{"compound": "manganese-doped GaAs (F-43m) with a dopant concentration of 6.9×10²⁰ atoms/cm³ (3.12% of the gallium replaced)", "system": "periodic array of neutral dopants, at the undoped r2SCAN lattice, site symmetry -43m, no spin-orbit coupling", "method": "LAK on r²SCAN geometries", "remark": "not checked against measurements", "Bloch character of the unfolded band at the Fermi energy [%]": 79, "Mn contribution to the band at the Fermi level [%]": 9.6, "fraction of the band on the replaced host atom prior to doping, at the Fermi surface [%]": 0.9}
{"compound": "dissociation SiHCl3* → SiHCl2* + Cl* on the mixed Ru/Si-terminated RuSi(110) surface (CsCl structure) precovered with 16.5 Ru atoms per nm²", "system": "0.97 nm² cell", "method": "RPBE//rev-vdW-DF2", "remark": "the program warned about an electronic state; an adsorbed state may be short-lived; it may split as it lands; the saddle is mainly another motion than the bond's breaking; further bonds break past the saddle; the reactant is unbound in this method, so this means little", "activation energy (Ea) relative to the adsorbed reactant state [eV]": 0.19}
{"compound": "aqueous reaction of the H2PO4⁻ ion with B(OH)F-OSi(OH)3 (a model cluster for borosilicate glass) that breaks the B–O bond", "system": "3 further explicit waters, etchant at 1 mol/L, associative path", "method": "r²SCAN-D4/SMD//B3LYP-D4", "remark": "this method missed its lab check", "G_rel of the reactant complex (RC) at 25 °C, with the infinitely separated reactants set to zero [kJ/mol]": -6.4, "relative Gibbs energy of the intermediate adduct (25 °C, separated reactants taken as zero) [kJ/mol]": -27.6, "Gibbs free energy of TS2 (B–O bond cleavage with H transfer) relative to the separated reactants at 25 °C [kJ/mol]": 11.0, "Gibbs free energy of the product complex relative to the separated reactants at 25 °C [kJ/mol]": -17.1}
{"compound": "V_O near the SiO2/relaxed Si0.5Ge0.5(001) interface", "system": "0.1 Å into the Si0.5Ge0.5 from interface 1, total charge 0, reaction: Si-Si + H2 → Si-H + H-Si", "method": "RPBE", "remark": "one path at one site in one model; the reactants have a lower arrangement; not checked against measurements", "initial-state energy on the reaction path, measured from the bare neutral site and isolated H2 [eV]": 1.01}
{"compound": "Si(100)-(2×1)-H phase with all dimers doubly occupied as H–Si–Si–H", "system": "band of the bend of CH bonded to two C and Ru (mixed with the C-C stretch of CH bonded to two C and Ru; the 2nd highest in wavenumber of 5 such; 2 modes per cell) at the reacting site after the step Si-H* + Ru(EtCp)(dmpd) → Si-Ru(EtCp)* + Hdmpd (dmpd = 2,4-dimethylpentadienyl), 1.2 nm² cell", "method": "r²SCAN+rVV10", "remark": "the product may have lower forms", "lowest harmonic frequency in the band [cm-1]": 1212, "upper end of the band's harmonic frequency range [cm-1]": 1243}
{"compound": "hexagonal La2O3", "system": "Y_La–V_O, charge +1, spin 1/2, on the O site with 6 La at a mean 2.73 Å, about Cs symmetry, nucleus: La with 6 O at 2.31 to 2.76 Å, 3.89 Å from the atom with the most spin, mean of 2 alike", "method": "r²SCAN on HSE06 geometries", "integrated spin magnetization in the atom's Voronoi volume [electrons]": 0.118}
{"compound": "uncovered (0001) face of titanium", "system": "O atom (in C6H5CoO; bonded to C, and to 3 Ti of the surface) of the adsorbed product of the step CoCp(CO)2 → Co(C5H5)(CO)* + CO*, coverage 0.84 per nm²", "method": "r²SCAN ΔSCF on r²SCAN+rVV10 geometries", "remark": "its lab check passed, but had no case like this; the product may have lower forms", "O 1s BE (vs. EF, one-point calibration to experiment) [eV]": 532.15}
{"compound": "HfSi2", "space_group": "Cmcm, orthorhombic", "system": "unsupported Ø 1.54 nm nanowire with [001] axial orientation, made, 42 atoms per repeat, as Hf14Si28, 300 K, current along the wire, by projection on atomic spheres", "method": "DFT (r2SCAN)", "remark": "partly reconstructed from the ideal cut", "fraction of the ballistic conductance carried by undercoordinated atoms [%]": 64.0}